DFT results

Compound, Case, Theory, Remark, Result
"Si–Ge bond-breaking reaction in the etching of SiGe by aqueous OH⁻ with N(CH3)4⁺, modeled by the SiH3-GeH3 cluster", "3 further explicit waters, etchant at 1 mol/L, its parts already together, associative path", PBE0-D3(BJ)/SMD//B3LYP-D4, this method missed its lab check, "ΔG(separated reactants → reactant complex) at 25 °C 23.9 kJ/mol; first transition-state free energy referenced to the reactants at infinite separation (silicon–oxygen bond formation, 25 °C) 47.8 kJ/mol; Gibbs energy change from the separated reactants to the first intermediate (adduct) at 25 °C 17.6 kJ/mol; Gibbs free energy change at 25 °C from the separated reactants to the second intermediate, with the bond broken and a new group bonded to the central atom 7.6 kJ/mol; ΔG‡ for H transfer via TS3 measured from the separated reactants at 25 °C 12.5 kJ/mol; relative free energy of the product complex (PC) at 25 °C, with the sum of the isolated reactants set to zero -50.8 kJ/mol"
NH3-assisted Si-N hydrolysis step in aqueous etching of SiCN (modeled by the Si(CH3)3-NHSiH3 cluster), "3 further explicit waters, etchant at 1 mol/L, associative path", ωB97M-V/SMD//B3LYP-D4, this method missed its lab check, "ΔG(separated reactants → reactant complex) at 25 °C 30.0 kJ/mol; first transition-state free energy referenced to the reactants at infinite separation (silicon–oxygen bond formation, 25 °C) 116.9 kJ/mol; ΔG(INT) vs. separated reactants (adduct, 25 °C) 110.5 kJ/mol; relative free energy of the product complex (PC) at 25 °C, with the sum of the isolated reactants set to zero -7.0 kJ/mol"